{"compound": "AgGaP2S6 (monolayer, CuInP2S6-type)", "system": "relaxed from a polar initial structure", "method": "r2SCAN+rVV10", "remark": "not checked against measurements; it has no polar well", "vertical distance between the topmost and bottommost atoms [Å]": 3.27, "change in electrostatic potential from the vacuum below to the vacuum above [V]": 0.000}